{"formula": "H in a dilute Rh–Ir alloy (220 ppm Ir) at 165 °C", "xc": "VASP (PBEsol)", "diffusion barrier [eV]": 0.554, "binding energy to the trap [eV]": -0.00733, "log₁₀[D_app/(m² s⁻¹)]": -12.67, "log10 permeability (mol/m/s/Pa^0.5)": -13.99}
{"formula": "hydrogen in copper with 50 ppm of titanium at −1.5 GPa and 141°C", "xc": "PBE", "remark": "positive pressure is hydrostatic tension", "diffusion barrier [eV]": 0.369, "binding energy to the trap [eV]": 0.175}
{"formula": "hydrogen in rhodium with 10 ppm of platinum at +0.8 GPa and 143°C", "xc": "PBE", "remark": "positive pressure is hydrostatic tension", "diffusion barrier [eV]": 0.474, "binding energy to the trap [eV]": 0.000372}
{"formula": "H in Pd with 100 ppm Y at 25 °C", "xc": "VASP (PBEsol)", "diffusion barrier [eV]": 0.318, "binding energy to the trap [eV]": 0.0371, "log10 of the effective Sieverts' constant in mol m⁻³ Pa^−0.5": 4.94, "log10 permeability (mol/m/s/Pa^0.5)": -6.898}
{"formula": "H dissolved in W with a vacancy fraction of 10 ppm at T = 500 °C", "xc": "PBE", "diffusion barrier [eV]": 0.159, "binding energy to the trap [eV]": 1.29}
{"formula": "hydrogen in molybdenum with 50 ppm of titanium at −1.5 GPa and 100°C", "xc": "PBE", "remark": "positive pressure is hydrostatic tension", "diffusion barrier [eV]": 0.120, "binding energy to the trap [eV]": 0.208}